formula & symmetry & system & theory & result \\
\hline
CaCu2Sb2 & I4/mmm & - & r²SCAN & T$_{vis}$ of a 10 nm film 30 % \\
Bi$_{3}$LuO$_{6}$ & R-3, rhombohedral & F-on-O substitution (F$_\text{O}$), 18f site at (0.02, 0.17, 0.87), most favorable growth conditions for the defect & r²SCAN with HSE06 band edges & formation energy (charge 0, Fermi level at VBM) 0.68 eV \\